Calculated properties

Tl3AgMo2O8 (space group P-3m1) by r2SCAN meta-GGA => mean atomic volume 17.7 Å^3/atom